Simulation summary

Ac4AsS3 (space group Cmmm) was studied in r²SCAN, where its photon-energy span of the optically clear window above the lowest-lying plasmon mode equals 0.36 eV, its width of the photon-energy interval showing hyperbolic behaviour equals 0.00 eV, its C* (CIE L*C*h) equals 51, its CIELAB lightness equals 42, its CIE a* equals 51 and its b* (yellowness/blueness) equals 0.0.

Within HSE06, LiZnGaGeP₂S₂ (space group P2) is found to have a volume of 20 Å^3/atom.

a (001)-oriented Fe₁₃Ga₃ surface (space group Amm2) was studied in r²SCAN, where its specific surface energy equals 2.1 J m⁻².

Within r²SCAN, MgSnAsP (space group Cc) is found to have a volume of 26 Å^3/atom.

Within r²SCAN, AgHg₃Ti₃NbO₁₂ (space group R3̄) is found to have a modulus of elasticity in shear of 66 GPa and a Young's modulus of 173 GPa.

LiNbIr6 (space group Fm-3m) was studied in r²SCAN, where its net magnetic moment μ equals 0.0 Bohr magnetons per atom.

Within r²SCAN, Tb2ScNi6Al9 (space group P6/mmm) is found to have a modulus of elasticity in shear of 77 GPa and a Young's modulus of 193 GPa.

a (102)-oriented ζ-Fe2N-type W₂C surface was studied in r²SCAN, where its specific surface energy equals 2.7 J m⁻².

Within r2SCAN+U, Ca₂Cu₃O₅ (space group Cmmm) (remark: without scattering by spins) is found to have an a-axis lattice thermal conductivity κ_lat at 300 K (r2SCAN+U, phonon BTE) of 7.84 W m-1 K-1, a r2SCAN+U phonon thermal conductivity in the b direction at 300 K from the Boltzmann transport equation of 5.89 W m-1 K-1, a κ_ph ∥ c (300 K, BTE, r2SCAN with Hubbard U) of 5.27 W m-1 K-1, a largest principal value of the r2SCAN+U BTE lattice thermal conductivity tensor at 300 K of 7.84 W m-1 K-1 and an average lattice thermal conductivity of the isotopically pure crystal at 300 K (BTE, r2SCAN+U) of 6.38 W m-1 K-1.

Within r²SCAN, Be₂GeSiN₄ (space group I4̄2m) (temperature: 300, grain: 20) is found to have a c-axis κ_lat at 300 K from first-principles Boltzmann transport (r²SCAN) of 82.90 W m-1 K-1.

PbPtSe₃ (space group Pnma) was studied in r2SCAN+rVV10, where its volume equals 23 Å^3/atom.

Within r²SCAN, PtI₂ (space group Im3̄m) is found to have a modulus of elasticity in shear of 8 GPa and a Young's modulus of 21 GPa.

Within r²SCAN, Co₂Mn₁₀S₇ (space group P4̄m2) is found to have a largest local moment of 4.13 μ_B, a magnetization of 0.00 T, a magnitude of the spin polarisation P at the Fermi energy of 0.00 % and an energy advantage of parallel spin alignment over the best alternative arrangement of -97 meV per magnetic atom.

Within r2SCANh, Rb₄Hf₄Ge₃O₁₆ (space group P1) is found to have a volume of 21 Å^3/atom.

Within AMSET without the carriers' screening of phonons (r2SCAN's bands fitted to HSE06's, with spin-orbit coupling), YTa3S6 (space group P6322) (temperature: 900, bands: hse06, carriers: holes, doping: 19) is found to have a μ_p at 900 K from AMSET of 51 cm²/Vs, a second-best-axis μ_p at 900 K computed with AMSET of 57 cm²/Vs, a fraction of hole scattering due to polar phonons in the pure crystal at 900 K of 97 %, a polar optical phonon scattering rate of holes in the pure crystal at 900 K of 65.5 per ps, an AMSET-calculated mobility at 900 K for a hole concentration of 10¹⁹ cm⁻³ of 42 cm²/Vs and an AMSET electrical conductivity at 900 K for a hole concentration of 10¹⁹ cm⁻³ of 68 S/cm.

Ag₂ZnGeS₄ (space group P4̄2m) (temperature: 900, bands: hse06, carriers: holes, doping: 19) was studied in perturbation theory (r2SCAN), where its high-frequency dielectric constant used as input to AMSET equals 6.6.

NiAs-type PtPb was studied in anisotropic Eliashberg theory in r2SCAN, where its T_c (anisotropic Eliashberg, r2SCAN) equals 2.9 K.

zinc-blende BeTe was studied in r²SCAN, where its theoretical E_gap equals 2.4 eV. When it is measured, the band gap is 2.8 eV (indirect).

Within linear response in r2SCAN, Ti₅ON₄ (space group R3̄m) (spin-orbit: if heavy) is found to have a dimensionless e-ph coupling constant of 1.29.

Zn2NF (space group Pna21) was studied in r²SCAN, where its ε_∞ equals 3.38, its lowest zone-centre optical mode frequency equals 42 cm^-1, its wavenumber of the highest vibrational mode at the Brillouin zone center with TO–LO splitting equals 809 cm^-1 and its mean polar phonon frequency equals 131 cm^-1.

MgNb₂Ni₃Sb₄ (space group I4̄2d) was studied in r²SCAN, where its volume equals 18 Å^3/atom.

Within r²SCAN, TlIn (space group I4₁md) is found to have a formation energy of 0.0 eV/atom.

Be₂PoTe (space group R3m) was studied in r2SCAN+rVV10, where its net magnetic moment μ equals 0.0 Bohr magnetons per atom.

a (0001)-oriented Pt₅Al₂O₄ surface (space group P3m1) was studied in r²SCAN, where its specific surface energy equals 1.5 J m⁻².